r2SCAN+rVV10 with the gap of HSE06, with independent particles run on Ga₃Mo₄Se₁₀S (space group P321) finished: largest principal refractive index at 1550 nm = 3.44
r2SCAN+rVV10 with the gap of HSE06, with independent particles run on In2Te3Se2 (space group Cm) finished: largest principal refractive index at 1550 nm = 3.57
r2SCAN+rVV10 with the gap of HSE06, with independent particles run on MgMo₂N₄H₂ (space group P3̄m1) finished: largest principal refractive index at 1550 nm = 3.41
r2SCAN+rVV10 with the gap of HSE06, with independent particles run on LiZrIrSn (space group F4̄3m) finished: largest principal refractive index at 1550 nm = 3.87
r2SCAN+rVV10 with the gap of HSE06, with independent particles run on I-Cu₂WSe₄ finished: largest principal refractive index at 1550 nm = 2.96
r2SCAN+rVV10 with the gap of HSE06, with independent particles run on PtSnS (space group Pca2₁) finished: largest principal refractive index at 1550 nm = 4.13